DFT results

RPBE on rescaled r²SCAN geometries gives an isolated [111] nanowire with a diameter of 1.97 nm, made of Ta (space group Im3̄m) (48 atoms/cell) a g(E_F), electronic density of states per atom at the Fermi level of 1.15 states/(eV atom).
RPBE on rescaled PBEsol geometries gives a self-supporting film (orientation (111), thickness 1.4 nm) of Ni (space group Fm3̄m) (7-layer slab) a g(E_F), electronic density of states per atom at the Fermi level of 1.81 states/(eV atom).
r²SCAN on PBEsol geometries gives randomly placed Al vacancies in Ni3Al (space group Pm-3m) (12.0 per 100 lattice sites, or 48% of the Al sites, begun with parallel moments) (remark: any ferromagnetism of this host is weak, and may not be real; the lattice partly rebuilt itself on relaxing; a cell changed shape, which a film might not allow; this functional tends to overestimate metals' moments) a g(E_F), electronic density of states per atom at the Fermi level of 0.91 states/(eV atom).
PBEsol predicts that fluorine atoms randomly occupying rhodium lattice sites in RhAl (space group Pm3̄m) (concentration 12% on the rhodium sublattice, 6.1 per 100 sites overall) (remark: many defects may have changed form on relaxing) has a g(E_F), electronic density of states per atom at the Fermi level of 0.21 states/(eV atom).
r²SCAN on PBEsol geometries predicts that vanadium atoms randomly occupying titanium lattice sites in TiSi₂ (space group Fddd) (concentration 9% on the titanium sublattice, 2.9 per 100 sites overall) has a g(E_F), electronic density of states per atom at the Fermi level of 0.33 states/(eV atom).
RPBE on rescaled r²SCAN geometries gives a self-supporting film (orientation (111), thickness 2.92 nm) of TaN (space group Fm3̄m) (23 atomic layers, symmetric Ta termination) a g(E_F), electronic density of states per atom at the Fermi level of 0.403 states/(eV atom).
RPBE on rescaled r²SCAN geometries predicts that an isolated [100] nanowire with a diameter of 0.47 nm, made of ScAl (space group Pm3̄m) (3 atoms/cell, cell formula Al₂Sc) (remark: the relaxation wasn't fully converged) has a g(E_F), electronic density of states per atom at the Fermi level of 0.996 states/(eV atom).
LDA on PBEsol geometries predicts that fluorine atoms randomly occupying ruthenium lattice sites in Ru₂Al₃ (space group I4/mmm) (concentration 15% on the ruthenium sublattice, 6.0 per 100 sites overall) (remark: many defects may have changed form on relaxing; not fully relaxed) has a g(E_F), electronic density of states per atom at the Fermi level of 0.28 states/(eV atom).